Computed values

Crystal  Space group  Case  Method  Remark  Result
amorphous In2O3  -  In atom (bonded to 5 O at 2.02 to 2.29 Å), defect-free, quenched sample 3  r²SCAN with semicore states  such values missed their lab check, which had only other elements; a learned potential made the glass  quadrupole coupling C_Q of ¹¹⁵In 340 MHz
Ir  Fm-3m  free-standing 0.67 nm thick (111) film, 3 atomic layers, with 7.8 H atoms/nm² adsorbed in an ordered layer on the top face, 300 K, current along [10-1], by projection on atomic spheres  r²SCAN  -  share of the ballistic conductance (on the adsorbed H) 0.1 %; share of the ballistic conductance (layer 1 from the top) 31.9 %; share of the ballistic conductance (layer 2 from the top) 31.5 %; share of the ballistic conductance (layer 3 from the top) 36.4 %
CH3C(O)CHCHCHCH* → CH3C(O)CHCHCHC* + H* on Rh(211)  -  -  r²SCAN+rVV10//rev-vdW-DF2  the same calculation in rev-vdW-DF2 missed its lab check; the slab's lower magnetic state isn't used  activation barrier from the adsorbed reactant 0.16 eV
gas-phase dissociative electron attachment e⁻ + SiMe2F → SiMe2⁻ + F  -  -  ωB97M-V//ωB97X-D3(BJ)  not checked against measurements  thermochemical threshold energy at 0 K 5.06 eV
gas-phase reaction GaMe2(OiPr) + H2O → GaMe(OH)(OiPr) + CH4  -  -  CCSD(T)//PBE0-D3(BJ)  not checked against measurements  reaction enthalpy at 298 K -71.0 kJ/mol
the gas-phase abstraction SiH2Cl2 + SiH3 → SiH2Cl + SiH3Cl  -  -  r²SCAN-D4//ωB97X-D3(BJ)  the same calculation in ωB97M-V missed its lab check on activation energies  activation enthalpy at 298 K (from separated reactants, doublet path) 60.3 kJ/mol
adsorbed Cl atom on an isolated single layer of 2D arsenic in the buckled honeycomb phase  -  -  rev-vdW-DF2  not checked against measurements  binding energy of the free neutral atom to the sheet (positive if bound) 1.74 eV
gaseous SnMe(OMe)  -  name: methoxo(methyl)tin  ωB97M-V without VV10//ωB97X-D3(BJ)  not checked against measurements  mean static electronic polarizability 11.4 Å³
carbon-doped oxide (SiCOH) with one CH3 for every three Si (amorphous Si30C10O55H30 model)  -  one NH3 molecule, at one cell's bottleneck, centred 2.13 Å from the nearest atom of the undisturbed glass, closest contact H to O 1.85 Å, at the transition state  r²SCAN+rVV10  the glass is a bond-switching model; what the saddle joins is unconfirmed; a lower path may be missing; the top is approximate, as no saddle converged  Bader charge of the molecule 0.00 e; longest bond length in the molecule 1.019 Å; largest displacement of an atom of the glass 0.72 Å; strain energy of the glass 0.18 eV
clean Si(111)-2×2 with adatoms  -  reaction NH3(g) → NH2* + H* (dissociative adsorption; NH2 goes to the Si adatom and H to the Si rest atom) at an adatom and the nearest rest atom (bare Si and bare Si), 1.54 nm² cell  HSE06-D3(BJ)//r²SCAN+rVV10  not checked against measurements; its electronic state is in doubt; the surface has already gained unpaired spins  adsorption energy before reaction (negative if bound) -1.01 eV
bcc-W(110)/IrAl(110) (CsCl structure) heterointerface  -  listed from the bottom up, matched at 4:2 surface cells, strained by up to 2.9%, close-packed rows parallel  LAK + Landauer transport  the same calculation in r2SCAN missed its lab check on sharp joins of pure metals; an idealized interface  specific resistance 14.4 fΩ m²; mean electron reflection probability (incident from the lower W) 92.4 %; mean electron reflection probability (incident from the upper IrAl) 78.8 %; Landauer conductance per area 0.05931 ×10¹⁵ S/m²
asymmetric 27.8° grain boundary (2 -8 7)/(-10 4 1) (Σ13) in fluorite CoSi2  -  -  PBEsol + Landauer transport  the same calculation in r2SCAN missed its lab check on pure metals' clean boundaries; a lower structure may exist; a form of nearly equal energy has another resistance  specific resistance 1.93 fΩ m²; mean electron reflection probability 61.0 %; Landauer conductance per area 0.3162 ×10¹⁵ S/m²